Within transition-state theory on ωB97M-V//r2SCAN+rVV10, Ge2H6 adsorbed on dried a-SiO₂ substrate with strained Si exposed at the surface and free OH at 1.4 groups/nm² (surface cell area 1.45 nm²) (remark: not checked against measurements; one patch of a glass that a learned potential made; the slab has a lower form) is found to have a Arrhenius activation energy of molecular desorption (250 °C) of 0.48 eV, a log10 of the rate constant of molecular desorption in s⁻¹ (150 °C) of 10.2, a log10 of the rate constant of molecular desorption in s⁻¹ (250 °C) of 11.3, a log10 of the rate constant of molecular desorption in s⁻¹ (350 °C) of 12.1 and a log10 of the rate constant of molecular desorption in s⁻¹ (450 °C) of 12.6.
the product complex for the gas-phase ligand-exchange reaction WO₂Cl₂ + Zn(C₂H₅)₂ → WO₂(C₂H₅)Cl + Zn(C₂H₅)Cl (singlet state) was studied in PBE0-D3(BJ)//ωB97X-D3(BJ) (remark: not checked against measurements), where its enthalpy at 298 K relative to the separated reactants equals -111.2 kJ/mol.
An O atom (bonded to 3 In and 1 Ga; 2.96 Å from the defect) at interstitial H (charge -1; as H on metal; nearest metals In at 1.8 Å, Ga at 2.2 Å, Ga at 2.7 Å, Zn at 3.1 Å and In at 3.1 Å) in amorphous 1:2:1 indium-gallium-zinc oxide was studied in DFT (r2SCAN) (remark: not checked against measurements; a learned potential made the glass; usually not the lowest form at this charge; without the cell's charged background, about 0.2 eV higher per unit of positive charge; with the core hole its sign may differ), where its initial-state O 1s binding-energy shift (relative to its element's mean in the defect-free film) equals 0.08 eV and its initial-state O 1s binding-energy shift (relative to the same atom without the defect) equals -0.31 eV.
A surface N atom (bonded to 2 H and Al, and to Si of the adsorbate; 0.1 Å above the adsorbate-free surface's top heavy atom) beside the adsorbed product of the step N-H* + SiH2Cl2 → N-SiH2Cl* + HCl on AlN(101̄0) with coadsorbed NH₂ and H, one on each first-layer Al and N atom, respectively (surface coverage 1.08 nm⁻²) was studied in HSE06 ΔSCF on r2SCAN+rVV10 geometries (remark: its lab check passed, but had no case like this; the product may have lower forms), where its core-level N 1s binding energy (from the vacuum level of the adsorbate-free surface, calibrated to one measured line) equals 403.35 eV and its core-level N 1s binding-energy shift (relative to the substrate's own line) equals 2.41 eV.
An O atom (of a hydroxyl; neighbours Ga at 1.91 Å (which has 4 O), Zn at 2.00 Å (4 O); H at 0.968 Å; 0.97 Å from the defect) at interstitial H (charge +1; as a hydroxyl; nearest metals Ga at 2.4 Å, Zn at 2.5 Å, Ga at 3.2 Å, In at 3.3 Å and In at 3.6 Å) in amorphous In-Ga-Zn oxide (In:Ga:Zn = 1:1:2) was studied in LAK on r2SCAN geometries (remark: such values missed their lab check; a learned potential made the glass; the sign means little, as η is near 1), where its quadrupole coupling C_Q of ¹⁷O equals -6.57 MHz and its field-gradient asymmetry η equals 0.93.
Within optB88-vdW//rev-vdW-DF2, the reaction CH3C(CH2)CH2* → tmm* + H* on Mo/N-terminated β-Mo2N(001) (tmm: trimethylenemethane) (remark: the same calculation in rev-vdW-DF2 missed its lab check) is found to have an activation barrier from the adsorbed reactant of 0.40 eV.
Within r2SCAN ΔSCF, a Ta substitutional on Ga in β-gallium oxide in C2/m (charge +2, on the Ga site with 6 O at 1.94 to 2.07 Å, atom: Ga with 6 O at 1.90 to 2.18 Å, 3.1 Å from the defect) (remark: such values missed their lab check, which had only other elements) is found to have a core-level Ga 2p binding-energy shift (relative to the same site in the perfect crystal) of 0.96 eV, a core-level Ga 2p binding-energy shift (relative to the mean over Ga's sites in the perfect crystal) of 0.92 eV, an initial-state part of the Ga 2p shift (relative to the same site in the perfect crystal) of 1.00 eV and a final-state (screening) part of the Ga 2p shift (relative to the same site in the perfect crystal) of -0.04 eV.
an isolated neutral As–Cs atom pair (lowest electronic state found, interaction energy divided by the bare nuclear Coulomb repulsion) was studied in scalar-relativistic r2SCAN (remark: not checked against measurements), where its screening function (2.2 Å apart) equals 0.000121, its screening function (2.4 Å apart) equals 3.89e-05, its screening function (2.6 Å apart) equals -5.33e-05 and its screening function (2.8 Å apart) equals -0.000111.
A Te substitutional on As in ZB gallium arsenide (charge state +1, free-carrier scattering neglected, defect concentration 1 × 10²⁰ cm⁻³) was studied in PBEsol (partly with r2SCAN force constants) + T-matrix and Boltzmann transport (remark: the same calculation in r2SCAN missed its lab check on dopants that give free carriers; the defect's scattering is probably a little low), where its lattice thermal conductivity at 200 K equals 40.3 W/(m K), its lattice thermal conductivity at 400 K equals 20.6 W/(m K) and its lattice thermal conductivity at 600 K equals 13.6 W/(m K).
Within ωB97M-V//ωB97X-D3(BJ), gaseous Ru(NH2)3 (name: triamidoruthenium) (remark: not checked against measurements) is found to have a vertical ionization energy of 8.01 eV, a vertical electron affinity of 0.55 eV, an adiabatic electron affinity of 0.65 eV and an anion vertical detachment energy of 0.57 eV.
an isolated neutral Ge–Rh atom pair (lowest-lying state found, central collision (b = 0), energy in the centre-of-mass frame) was studied in scalar-relativistic r2SCAN (remark: not checked against measurements), where its distance of closest approach (at 1000 eV) equals 0.623 Å and its distance of closest approach (at 3000 eV) equals 0.4513 Å.
rhombohedral (R3m) InGaZnO₄ in which 6.25% of the Ga is replaced by Nb ([Nb] = 7.7×10²⁰ cm⁻³) (crystal with Ga and Zn in separate layers, periodic array of neutral dopants, at the undoped r2SCAN lattice, site symmetry m) was studied in DFT (r2SCAN) (remark: not checked against measurements; another form is close in energy, and other methods may prefer it), where its mean linear lattice strain if the cell were freed equals 0.319 %, its lattice strain along c if the cell were freed equals 0.278 %, its lattice strain perpendicular to c if the cell were freed equals 0.340 %, its linear lattice strain per dopant density equals 4.17 Å³ and its computed change in the band gap from the dopants' lattice strain alone equals -0.036 eV.
Within r2SCAN+rVV10//rev-vdW-DF2, Al(N(CH3)2)(CH3)2 adsorbed on Mo(110) (remark: the same calculation in rev-vdW-DF2 missed its lab check on binding energies; some starts fell apart, so it may be short-lived) is found to have a harmonic free energy of adsorption at 10 Pa (200 °C) of -1.31 eV, a harmonic free energy of adsorption at 10 Pa (300 °C) of -1.00 eV and a harmonic free energy of adsorption at 10 Pa (400 °C) of -0.70 eV.
Within DFT-PBEsol, the N_O substitutional defect in an Pt(111)/amorphous ZrO₂/Pt(111) metal-insulator-metal stack (N = 9.9×10¹³ cm⁻², 1.0 Å from the electrode's outermost plane at interface 1, site with 1 Pt and 3 Zr bonds) (remark: one site in one model; the defect moves or rebonds away from this site) is found to have a number of Bader electrons that the electrode gains from the defect of 0.04 and a Bader charge of the N atom of -0.85 e.
Within optB88-vdW//r2SCAN+rVV10, the reaction NH2* + Hthd → thd* + NH3 (Hthd = 2,2,6,6-tetramethyl-3,5-heptanedione (enol)) on amorphous Si₃N₄ surface with 4.3 NH₂ nm⁻² and 4.3 NH nm⁻² (surface cell area 2.33 nm²) (remark: r2SCAN+rVV10 missed its lab check on barriers; a higher saddle may lie on the way; its edge-sharing tetrahedra may be unusually reactive; one patch of a glass that a learned potential made; the slab has a lower form) is found to have an activation barrier (from the adsorbed state) of 1.00 eV and a transition-state energy (relative to the separated reactants) of -0.03 eV.
Within optB88-vdW//rev-vdW-DF2, *CHC → *C2 + *H on the Al/Ir-terminated IrAl(110) facet (remark: not checked against measurements) is found to have a reaction energy (each species adsorbed separately) of 0.00 eV.
Within harmonic transition-state theory on optB88-vdW//rev-vdW-DF2, the reaction Rh(C2H4)(Cp)* → Rh(C2H4)* + (Cp)* on Si-terminated MnP-type RhSi(011) (axes b < a < c) (remark: the same calculation in rev-vdW-DF2 missed its lab check on barriers; the barrier may be far too high, as the path may not begin at the reactant's lowest pose; DFT didn't follow the whole path) is found to have a log10 of the forward rate constant in s⁻¹ (200 °C) of 7.8, a log10 of the forward rate constant in s⁻¹ (300 °C) of 8.7, a log10 of the forward rate constant in s⁻¹ (400 °C) of 9.2 and a log10 of the backward rate constant in s⁻¹ (300 °C, per site at unit coverages) of 7.7.
Within ωB97M(2)//PBE0-D3(BJ), the gas-phase reaction SiMe3(NiPr2) → SiHMe3 + iPrN=CMe2 (remark: not checked against measurements) is found to have a reaction enthalpy at 298 K of 112.2 kJ/mol.
An O atom (bonded to 1 In and 2 Ga at 1.86 to 2.16 Å) in amorphous InGaZnO₄ with a low mass density of 5.53 g cm⁻³ (no defects, quench #8) was studied in HSE06 on r2SCAN geometries (remark: such values missed their lab check; a learned potential made the glass), where its quadrupole coupling C_Q of ¹⁷O equals 4.56 MHz.
Within LC-ωPBE-D3(BJ)/SMD//B3LYP-D4 with no outer waters, [MnCl₂(H₂O)₄](aq) + Cl⁻(aq) ⇌ [MnCl₃(H₂O)₂]⁻(aq) + 2 H₂O (remark: the same calculation in ωB97M-V/SMD missed its lab check; the method's mean absolute error on like measurements is 8.8 log units) is found to have a log10 of the binding constant at 25 °C of 7.9.
a supported W_5 cluster on bare GaN(101̄0) (no reaction with the surface) was studied in r2SCAN+rVV10 (remark: this method missed its lab check; a larger cell may hold a lower, longer shape; rests on an intact structure that is metastable against reacting with the surface; the program warned about an electronic state), where its energy of the heaped or upright form less the flat-lying form equals 0.73 eV.
the gas-phase reaction Mo(OiPr)6 → Mo(OH)(OiPr)5 + propene was studied in transition-state theory on ωB97M-V//PBE0-D3(BJ) (remark: not checked against measurements), where its log10 of the high-pressure rate constant in s⁻¹ (200 °C) equals -11.3, its log10 of the high-pressure rate constant in s⁻¹ (300 °C) equals -7.0 and its log10 of the high-pressure rate constant in s⁻¹ (400 °C) equals -3.9.
Within LDA on r2SCAN geometries, the intrinsic stacking fault on (111) in SiC in F-43m (under 2% compressive biaxial strain in the plane) is found to have a step in an electron's potential energy across the fault (going towards the cation face) of 0.206 eV.
Within DFT (r2SCAN), polar orthorhombic Hf₀.₅Zr₀.₅O₂ doped with 3.12% Ca (cation-site basis) with both compensating (1.56%) and uncompensated (3.12%) vacancies on the O sites (no applied stress, random alloy modelled by one Zr₁₆Hf₁₅CaO₆₁ SQS, single-domain, axis convention: 1 the longest axis, 3 parallel to P on the fluorite-referenced branch) (remark: not checked against measurements) is found to have an elastic constant C11 of 359 GPa, an elastic constant C22 of 385 GPa, an elastic constant C33 of 381 GPa, an elastic constant C23 of 128 GPa, an elastic constant C13 of 111 GPa and an elastic constant C12 of 139 GPa.
The reaction Br* + H* → HBr(g) (recombinative desorption) at two bonded surface atoms (Ge-Br and Sn-H) on H-covered Ge(110) surface, apart from the reacting sites (1.36 nm² supercell) was studied in transition-state theory on RPBE//r2SCAN+rVV10 (remark: r2SCAN+rVV10 missed its lab check on barriers; the products lie above the transition state), where its log10 of the rate constant of crossing the barrier in s⁻¹ (300 °C) equals 1.1, its log10 of the rate constant of crossing the barrier in s⁻¹ (400 °C) equals 2.9 and its log10 of the rate constant of crossing the barrier in s⁻¹ (500 °C) equals 4.2.
TiCl₄ on fluorinated cubic bixbyite Y₂O₃(111) with F_br at 3.1 nm⁻² (molecular adsorbate, areal density 0.52 nm⁻²) was studied in r2SCAN+rVV10 (remark: partly dissociated, with a bond stretched by over 18%; a bond of the surface opens), where its deformation energy of the surface equals 5.15 eV, its deformation energy of the adsorbate equals 3.78 eV, its interaction energy of the deformed adsorbate and surface equals -11.77 eV, its nonlocal dispersion term of the adsorption energy equals -0.54 eV, its zero-point energy change on adsorption equals 0.03 eV and its highest harmonic wavenumber of the adsorbate equals 716 cm-1.
Within DFT-PBEsol, polar o-Hf₀.₅Zr₀.₅O₂ with 6.25% of the cations replaced by Al and 1.56% of the O sites left vacant as compensation ((001) film, -3% biaxial strain, Hf₁₅Zr₁₅Al₂O₆₃ SQS cell, single domain, axis 1 = long axis, axis 3 ∥ P (fluorite reference)) (remark: not checked against measurements) is found to have a piezoelectric constant d33,f of a clamped film (along its normal) of -0.20 pm/V.
An O atom (bonded to C, and to Hf of the surface) of intact adsorbed HCOOH on fluorinated monoclinic HfO₂(1̄11) with a surface F density of 18.3 × 10¹⁴ cm⁻² (surface coverage 0.76 nm⁻²) was studied in HSE06 ΔSCF on r2SCAN+rVV10 geometries (remark: its lab check passed, but had no case like this; the surface is metastable, as it has a lower form; a bond of the surface opens), where its core-level O 1s binding energy (from the vacuum level of the adsorbate-free surface, calibrated to one measured line) equals 539.76 eV and its core-level O 1s binding-energy shift (relative to the substrate's own line) equals 1.81 eV.
Within PBEsol on r2SCAN+rVV10 geometries, a shorted capacitor of polar (Pca21) Hf0.5Zr0.5O2 (001) between Rh(111) electrodes (8 cation planes thick, ordered alloy, fcc Rh strained to fit the film, abrupt single-domain model, polarization counted from cubic fluorite) (remark: not checked against measurements; the electrode is strained by up to 5.4%) is found to have an out-of-plane electric field in the film (negative if it opposes the polarization) of 1.3 MV/cm.
C on S's site next to a vacancy of S in 2H-MoS2 in P63/mmc (2H polytype, at the measured lattice, charge 0, atom: C with 3 Mo at 1.96 Å, part of the defect) was studied in DFT (r2SCAN), where its Bader charge of C (ground state) equals -1.12 e.
Within a collision-limit estimate on CCSD(T)//PBE0-D3(BJ), the gas-phase reaction SeF2 → SeF + F (remark: not checked against measurements) is found to have a log10 of an upper bound on the high-pressure rate constant in s⁻¹ (200 °C) of -21.2, a log10 of an upper bound on the high-pressure rate constant in s⁻¹ (300 °C) of -14.7 and a log10 of an upper bound on the high-pressure rate constant in s⁻¹ (400 °C) of -10.1.
Within DFT (r2SCAN), H at an interstitial site in amorphous Ga-Zn oxide (Ga:Zn = 2:1 at. ratio) (average over sites) (remark: a learned potential made the glass; not checked against measurements; the RPA puts such levels lower in energy) is found to have a transition level below conduction band (+1/-1) of -0.40 eV, a transition level below conduction band (+1/-1, after any downhill hop at each charge) of -0.41 eV and a transition level below conduction band (+1/-1, counting only the hydride at -1) of -0.50 eV.